DFT (LDA) run on AlN:Ca,Ti (8.33 and 8.33 cat%, respectively), layered hexagonal structure with the layers fixed flat, +3% biaxial strain relative to the wurtzite phase's (0001) plane, one Al40Ca4Ti4N48 SQS cell (remark: not checked against measurements) finished: energy difference from the wurtzite film, E − E_film(wurtzite) = 130.6 meV per formula unit
DFT (LDA) run on layered hexagonal (held flat) GaN with Gd on 33.3% of the cation sites, clamped to the wurtzite phase's (0001) plane at 0% biaxial strain, one quasi-random Ga32Gd16N48 cell (remark: not checked against measurements) finished: energy difference from the wurtzite film, E − E_film(wurtzite) = 349.9 meV per formula unit
DFT-PBEsol run on O-doped layered hexagonal AlN, held flat, with O on 6.25% of anion sites and 2.08% of cation sites vacant for compensation, clamped to the wurtzite phase's (0001) plane at 0% biaxial strain, Al47N45O3 cell (remark: not checked against measurements) finished: energy difference from the wurtzite film, E − E_film(wurtzite) = 365.5 meV per formula unit